DFT (LDA) run on monoclinic ordered MgAl1.5Ga0.5Te4 [C2] (remark: doubtful: it includes the strain energy of another functional's geometry) finished: enthalpy of mixing ΔH_mix from the I-4 end members MgGa2Te4 and MgAl2Te4 = 1.714 meV/atom